Task: estimate the vdW-DF-cx result for Sc6S5 [C2/m].
Answer: mean density of states in a window of roughly ±0.4 eV centred on EF 0.523 states/eV per atom

Q: What does r2SCAN give for CoNi2Cu3Al6 intermetallic [Cmmm, orthorhombic]?
A: The mean density of states in a window of roughly ±0.4 eV centred on EF is 0.273 states/eV per atom, the spin polarisation in the vicinity of the Fermi level is -10.85 % and the largest local spin magnetic moment μ_spin is 0.894 μB.

Q: What does r2SCAN give for a neutral Pt vacancy (site 3 of 3) in Th3Pt4 [R-3] (28-atom cell)?
A: The mean density of states in a window of roughly ±0.4 eV centred on EF is 0.655 states/eV per atom.

Q: What does r2SCAN give for a Ga atom occupying a Ru lattice site in ruthenium boride Ru2B3 [P63/mmc, hexagonal] (25% Ga)?
A: The mean density of states in a window of roughly ±0.4 eV centred on EF is 0.428 states/eV per atom.

Q: What does r2SCAN give for neutral N in an interstitial position in Pt8Au intermetallic [I4/mmm, tetragonal] (27-atom cell)?
A: The mean density of states in a window of roughly ±0.4 eV centred on EF is 1.202 states/eV per atom.

Task: estimate the PBEsol result for a Ti atom occupying a Zr lattice site (site 2 of 2) in zirconium niobium tungsten carbide Zr2Nb2WC5 [Cm, monoclinic] (1 in 6).
Answer: mean density of states in a window of roughly ±0.4 eV centred on EF 0.316 states/eV per atom

Task: estimate the PBEsol result for the zirconium titanium niobium nitride ZrTi2NbN4 [P4mm, tetragonal].
Answer: mean density of states in a window of roughly ±0.4 eV centred on EF 0.421 states/eV per atom

Q: What does PBEsol give for Ag substituting for Fe in Heusler FeCo2Ge [Fm-3m] (1 in 8)?
A: The mean density of states in a window of roughly ±0.4 eV centred on EF is 0.905 states/eV per atom, the spin polarisation in the vicinity of the Fermi level is -55.75 %, the total spin moment ms of the cell is 39.54 μB and the largest local spin magnetic moment μ_spin is 2.893 μB.

Task: estimate the r2SCAN+SOC result for neutral antisite Hf on the Ir sublattice (11-fold site) in hafnium iridium silicide HfIr6Si4 [P-6m2, hexagonal] (33-atom cell).
Answer: mean density of states in a window of roughly ±0.4 eV centred on EF 0.347 states/eV per atom

Q: What does HSE06 give for Ru substituting for Rh (next to 12 Rh) in Rh3Pd [P4/mmm] (1 in 24)?
A: The mean density of states in a window of roughly ±0.4 eV centred on EF is 0.995 states/eV per atom.

Q: What does MS0 give for a neutral Pt vacancy (site 3 of 3) in PdPt3Ge2 [Pmc21] (24-atom cell)?
A: The mean density of states in a window of roughly ±0.4 eV centred on EF is 0.220 states/eV per atom.

Task: estimate the HSE06 result for neutral antisite Zr on the Sc sublattice (3-fold site) in scandium zirconium nitride Sc8ZrN6 [R-3, rhombohedral] (30-atom cell).
Answer: mean density of states in a window of roughly ±0.4 eV centred on EF 0.283 states/eV per atom

Task: estimate the PBEsol result for neutral O in an interstitial position in Ti2CdC MAX phase (32-atom cell).
Answer: mean density of states in a window of roughly ±0.4 eV centred on EF 0.617 states/eV per atom

Q: What does SG4 give for Cd substituting for Mg in CaMg4Pd2 [P42/mnm] (1 in 16)?
A: The mean density of states in a window of roughly ±0.4 eV centred on EF is 0.427 states/eV per atom.

Q: What does r2SCAN+rVV10 give for Zr substituting for Cr in TiCr2 [Fd-3m] (1 in 16)?
A: The mean density of states in a window of roughly ±0.4 eV centred on EF is 0.716 states/eV per atom.

Q: What does LDA give for AgCu4Al3 [Pmma]?
A: The mean density of states in a window of roughly ±0.4 eV centred on EF is 0.237 states/eV per atom.